{"compound": "BaZnOTe", "space_group": "Cmcm", "method": "r2SCAN", "volume [Å^3/atom]": 23.7}
{"compound": "Bi3FeNb12O36", "space_group": "P1", "method": "r2SCAN", "volume [Å^3/atom]": 12.9}